Simulation summary

CsCuSe$_3$U (Cmcm) by DFT-PBEsol => longest U–neighbour distance in the first coordination sphere 2.808 Å
UPt (Cmcm), +1.2% biaxial strain in the (001) plane by DFT-PBEsol (remark: doubtful: a label or description may not fit the structure that was computed) => longest U–neighbour distance in the first coordination sphere 3.007 Å